Calculated properties

| Formula | Symmetry | Functional | Remark | Mixing energy relative to Sn₃Ge₃Se₄Te₂ and Sn₃Ge₃S₄Te₂ in the Cm structure [meV/atom] |
|---|---|---|---|---|
| Ge₃S₃SeSn₃Te₂ | Cm | r2SCAN50 | doubtful: it includes the strain energy of another functional's geometry | -0.159 |
| Ge₃S₂Se₂Sn₃Te₂ | Cm | LDA | doubtful: it includes the strain energy of another functional's geometry | -3.906 |